BaPtInSn2 [No. 44] by rev-vdW-DF2 -> frequency of the lowest Γ-point optical mode (negative values denote imaginary frequencies) 40.07 1/cm
Sr2PdSn3 [No. 8] by MACE-MPA-0 (machine-learned potential) -> frequency of the lowest Γ-point optical mode (negative values denote imaginary frequencies) 54.06 1/cm
CoB [No. 63], +1.12% shear strain between [010] and [100] by DFT-HSE06 -> frequency of the lowest Γ-point optical mode (negative values denote imaginary frequencies) 161.6 1/cm
As2O3 [No. 159] by DFT-PBEsol -> frequency of the lowest Γ-point optical mode (negative values denote imaginary frequencies) 53.89 1/cm, average ε_∞ 4.523, direction-averaged n(0) 2.127, extraordinary minus ordinary refractive index 0.311; vs experimental value: As2O3 (claudetite): refractive index = 1.92 (biaxial crystal); As2O3 (claudetite, P21/c): size of the birefringence = 0.14 (greatest minus least index)
HgZn5Se2Te4 [No. 156] by DFT-r2SCAN -> frequency of the lowest Γ-point optical mode (negative values denote imaginary frequencies) 21.10 1/cm, κ_l,avg (300 K) 3.017 W m-1 K-1, κ_L perpendicular to c at 300 K 3.792 W m-1 K-1, average κ_L at 300 K (isotopically pure) 3.089 W m-1 K-1
GaGe2Sb [I-42d], at 3 GPa by MACE-MPA-0 (machine-learned potential) -> frequency of the lowest Γ-point optical mode (negative values denote imaginary frequencies) 38.26 1/cm
PbZn3S4 [P-43m] by DFT-PBEsol -> frequency of the lowest Γ-point optical mode (negative values denote imaginary frequencies) 53.57 1/cm, average ε_∞ 7.069, direction-averaged n(0) 2.659, extraordinary minus ordinary refractive index 0.000
In6NbSbTe4 [No. 12] by DFT-PBEsol -> frequency of the lowest Γ-point optical mode (negative values denote imaginary frequencies) -118.9 1/cm
Ga2AlBP4 [No. 111], on the lattice of Ga2AlBAs4 by PET-OMat-S (machine-learned potential) -> frequency of the lowest Γ-point optical mode (negative values denote imaginary frequencies) 113.9 1/cm
Mg2ScAl3O8 [Cm] by DFT-HSE06 -> frequency of the lowest Γ-point optical mode (negative values denote imaginary frequencies) 60.88 1/cm
CGe2Si5 [No. 121], +1.5% shear strain between [110] and [001] by DFT-PBEsol -> frequency of the lowest Γ-point optical mode (negative values denote imaginary frequencies) 136.1 1/cm
alpha-PbO2-type GeO2, +5.4% shear strain between [001] and [010] by AM05 -> frequency of the lowest Γ-point optical mode (negative values denote imaginary frequencies) 160.1 1/cm